First-principles data

When cubic Zn3BeSe4 in P-43m, No. 215 is calculated with r²SCAN, the nearest-neighbour bond length d(Be–Se) is 2.27 Å and the nearest-neighbour bond length d(Zn–Se) is 2.44 Å.
When hexagonal SrIn2As2 in P6_3/mmc, No. 194 is calculated with r2SCAN+rVV10, the nearest-neighbour bond length d(In–As) is 2.71 Å and the nearest-neighbour bond length d(Sr–As) is 3.14 Å.
When tetragonal GdOBr in P4/nmm, No. 129 is calculated with r2SCAN+rVV10, the nearest-neighbour bond length d(Gd–O) is 2.26 Å and the nearest-neighbour bond length d(Gd–Br) is 3.18 Å.
When monoclinic LiInW2O8 in C2/c, No. 15 is calculated with r²SCAN, the nearest-neighbour bond length d(W–O) is 1.78 Å, the nearest-neighbour bond length d(Li–O) is 2.05 Å and the nearest-neighbour bond length d(In–O) is 2.12 Å.